transition state of the gas-phase reaction Al(CH3CH(CH3)O)(CH3)2 + HOSiH2OSiH2OH → Al(OSiH2OSiH2OH)(CH3CH(CH3)O)(CH3) + CH4, singlet path, step 2 of 2; path: direct proton transfer from the second OH; second reactant: a molecular model of a pair of neighbouring silanols; surface modeled: silica by ωB97X-D3(BJ) => length of the Al–C bond that is cleaved in the reaction 3.52 angstrom, Al-C Mayer bond order (bond broken by the reaction) 0.05, H-O distance (shorter bond that the reaction breaks) 1.23 Å, H-O Mayer bond order (shorter bond that the reaction breaks) 0.44, H-O distance (longer bond that the reaction breaks) 3.03 Å, H-O Mayer bond order (longer bond that the reaction breaks) 0.00
gaseous AlEt, name: ethylaluminium by ωB97X-D3(BJ) => Al–C distance (center to ligand) 1.991 angstrom
gaseous AlPhCl2, name: dichloro(phenyl)aluminium by ωB97X-D3(BJ) => Al–C distance (center to ligand) 1.915 angstrom, Al–Cl distance (center to ligand) 2.085 angstrom, carbon–aluminum–chlorine angle 121 degrees, angle subtended at Al by two Cl atoms 118 degrees
TS of the silylation AlH(CH3)2(g) + Si2Cl6(g) → AlH(SiCl3)(CH3)(g) + SiCl3CH3(g), singlet PES by ωB97X-D3(BJ) => breaking aluminum–carbon bond distance 2.09 angstrom, MBO(Al–C) for the breaking bond 0.61, r_Si–Si (bond being broken) 2.36 angstrom, Si-Si Mayer bond order (breaking bond) 0.87, forming Al–Si bond length 3.30 angstrom, Al–Si Mayer bond order (forming bond) 0.00
exchange reaction Al(CH3)2Cl(g) + Si2H6(g) → AlH(CH3)Cl(g) + CH3SiH2SiH3(g) by ωB97X-D3(BJ) => reacting Al-C bond length in reactant 1 1.94 angstrom, Mayer bond order (MBO) of the reactive Al–C bond in the first reactant 1.10, Hirshfeld stockholder charge of the first reactant's aluminum atom 0.58 e, d(Si–H) of the reacting bond in the second reactant 1.49 angstrom, Mayer bond order of the second reactant's reacting silicon–hydrogen bond 0.95, Hirshfeld atomic charge of Si at the reaction center in reactant 2 0.2 e
reactant complex of the gas-phase ligand exchange Pt(MeCp)(CH3)3 + AlH(CH3)2 → PtH(MeCp)(CH3)2 + Al(CH3)3, S = 0 by ωB97X-D3(BJ) => r_Al–C (bond formed during the reaction) 3.75 angstrom, aluminum-carbon bond order from Mayer analysis for the bond that the reaction forms 0.00
transition state of the gas-phase ligand exchange NiCp2 + AlCl3 → NiCpCl + AlCpCl2, on the triplet potential energy surface, elementary step 1 of 2 by ωB97X-D3(BJ) => r_Al–C (bond formed during the reaction) 2.12 angstrom, aluminum-carbon bond order from Mayer analysis for the bond that the reaction forms 0.68
transition state of the gas-phase ligand exchange ScCp3 + Al(CH3)3 → Sc(CH3)Cp2 + Al(CH3)2Cp, step 1 of 2 on the singlet surface by ωB97X-D3(BJ) => r_Al–C (bond formed during the reaction) 2.66 angstrom, aluminum-carbon bond order from Mayer analysis for the bond that the reaction forms 0.23